Simulation summary

## BaTi3Bi5 (P6/mmm)
r2SCAN+rVV10 results
atomic volume: 28.5 Å^3/atom

## Hf2MnOs (Fm-3m)
DFT (r2SCAN) results
atomic volume: 17.0 Å^3/atom

## Ba5LaZn2Ta4O18 (P3)
DFT (r2SCAN) results
atomic volume: 13.6 Å^3/atom

## Mg15BeSnSi15As24P8 (P1), (102) surface
DFT (r2SCAN) results
remark: may be polar
γ_surf: 0.80 J/m²

## ordered LaGe0.5Si0.5 (P21/m)
DFT (r2SCAN) results
K0: 69 GPa

## Pt4Cu3Au12 (P63/m)
DFT (r2SCAN) results
modulus of rigidity (G): 27 GPa
Young's modulus: 78 GPa

## NaLi2In4Rh5F30 (P-3)
DFT (r2SCAN) results
D_calc: 4.92 g/cm³
ΔE vs. competing phases: 14 meV per atom
cohesive energy Ec: 3.98 eV per atom

## Sr2Ca2Be3(SO4)F12 (P-4)
hybrid DFT (HSE06) results
computed bandgap: 8.56 eV

## ZnNiO2 (R-3m)
r2SCAN+U results
net magnetization: 0.00 μ_B/atom

## TiWO2(PO4)2 (P4/n)
r2SCAN+U+rVV10 results
D_calc: 4.80 g/cm³
ΔE vs. competing phases: 10 meV per atom

## Ca15Ge8SiO32 (P1), neutral Ge vacancy, Ge-rich
DFT (r2SCAN) results
formation energy: 0.17 eV

## Sc2Se2S (R-3m)
r2SCAN+rVV10 results
net magnetization: 0.00 μ_B/atom

## Ca4EuO(BO3)3 (Cm), neutral vacancy on the B sublattice (VB)
DFT (r2SCAN) results
M_tot(with vacancy) − M_tot(pristine): 1 μB

## Ir3Si (I4/mcm)
DFT (r2SCAN) results
net magnetization: 0.00 μ_B/atom

## Si16C15N (Cm)
HSEsol results
computed bandgap: 1.48 eV

## CsIr2Ge2 (I4/mmm)
DFT (r2SCAN) results
formation energy from the elements: -0.32 eV per atom

## BaCd3S4 (P3121)
r2SCAN+rVV10 results
formation energy from the elements: -1.17 eV per atom

## W3Ga (Pmna)
DFT (r2SCAN) results
net magnetization: 0.00 μ_B/atom

## TlFeO3 (Pnma), (100)-oriented surface
r2SCAN+U results
γ_surf: 1.07 J/m²

## CdBeSiTe4 (I-4), H interstitial (H_i)
the study of a defect (r2SCAN+rVV10, against HSE06's band edges) results
mid-gap defect formation energy in the most favourable chemical-potential limit: 1.77 eV

## Tl2SrTe2 (R-3m)
optB86b-vdW results
net magnetization: 0.00 μ_B/atom

## Bi2O3 (Fd-3m), ion: Cu, by: interstitial, charge: 1, directions: 1
r2SCAN (on a learned potential's structures, which DFT didn't relax again where its forces were small, with any size correction from that potential's own relaxations) results
remark: here with no correction for the supercell's size
migration barrier for interstitial Cu⁺ along the easiest path: 1.46 eV

## Cs12LiAg5BiTa5Te20Se4 (F222)
r2SCAN+rVV10 results
atomic volume: 39.3 Å^3/atom

## HfPt5Zn (P4/mmm), (113)-oriented surface
DFT (r2SCAN) results
work function Φ: 4.92 eV

## La3Y2Ga3O12 (Ia-3d)
DFT (r2SCAN) results
weighted surface energy of the Wulff shape: 1.35 J/m²
particle flatness (Wulff model): 1
crystal elongation from the Wulff construction: 1
Wulff crystal sphericity: 0.94
nanoparticle formation energy (size 5 nm): -3.054 eV per atom

## Hf4TiTa2C6O2 (P-3m1)
DFT (r2SCAN) results
atomic volume: 12.2 Å^3/atom

## PtSnSe (Pca21)
r2SCAN+rVV10 results
formation energy from the elements: -0.65 eV per atom

## IrBe4Al (F-43m)
DFT (r2SCAN) results
net magnetization: 0.00 μ_B/atom

## V3F14 (P21/c)
r2SCAN+rVV10 results
D_calc: 3.02 g/cm³
ΔE vs. competing phases: 7 meV per atom
cohesive energy Ec: 4.60 eV per atom

## KNb13O33 (P1)
r2SCAN, with faces that a learned potential relaxed and DFT didn't results
formation energy of a 5 nm nanoparticle from MLIP-relaxed slabs (no DFT relaxation): -2.751 eV per atom

## Ca3ScAlSiS8 (P21/m), (10-1)-oriented surface
DFT (r2SCAN) results
γ_surf: 0.69 J/m²

## ScTi8O6 (P2/c), (100)-oriented surface
DFT (r2SCAN) results
work function Φ: 3.00 eV